DFT results

We ran r2SCAN on CuNi$_{3}$O$_{6}$ (space group #1) (remark: the magnetic order is undecided) and found that its total magnetic moment per atom is 0.10 μB per atom.